DFT results

Formula	Space group	Case	Method	Remark	Result
ordered Sn0.125Si0.375Ge0.5	P-43m, #215	-	r2SCAN meta-GGA	-	lattice constant a 5.684 angstrom
Ta2VCN2(010) surface	Amm2, #38	4.5 Å film	DFT-LDA	-	DOS within ~0.2 eV of EF 0.818 states/eV per atom
w-BN(10-10) surface	P63mc, #186	4.4 Å film	PET-OMat-S (machine-learned potential)	-	specific surface energy -0.39 J m⁻²
ordered MoTe0.5S1.5	Cm, #8	-	PET-OMat-S+D3(BJ) (machine-learned potential)	-	lowest zone-centre optic mode frequency (negative when imaginary) 29.32 1/cm
Bi2SbAsSe3Te3	Pm	-	HSE06+D3(BJ)	doubtful: it includes the strain energy of another functional's geometry	enthalpy of mixing ΔH_mix from the Cm end members Bi2Sb2Se3Te3 and Bi2As2Se3Te3 3.096 meV/atom
Co2ZrSi2	I4/mmm, #139	iron substitutional on cobalt (Fe_Co), 25% Fe	DFT (PBEsol)	-	lattice constant a 3.735 angstrom; c 9.479 angstrom; average distance from the dopant site to its 4 nearest neighbors 2.212 angstrom; relative change in mean atomic volume 0.543 %
HfGeSi4N8	P1	-	DFT (PBE)	doubtful: it includes the strain energy of another functional's geometry	ΔHf -0.94 eV atom⁻¹
BiSbSeTe2	C2/m, #12	-	PBE+D3(BJ)	-	ΔHf -0.25 eV atom⁻¹
Hf2CO	R-3m, #166	-	DFT (PBEsol)	-	elastic constant C13 145.8 GPa; elastic constant C33 345.4 GPa; elastic constant C44 131.7 GPa; Poisson's ratio νH in the Hill approximation 0.271; polycrystalline longitudinal sound velocity 5.382 km/s; polycrystalline transverse sound velocity 3.017 km/s
Cs2AgInCl6 double perovskite	-	-	DFT (PBE)	doubtful: it includes the strain energy of another functional's geometry	ΔHf -1.42 eV atom⁻¹
BaSrHfTiO6	Cm, #8	-	PW91	doubtful	harmonic average of the effective mass of holes over crystal directions 1.240 m₀
WP	-	(100) slab, about 8 Å thick, with Bi for the outermost P	rSCAN	-	DOS within ~0.2 eV of EF 0.483 states/eV per atom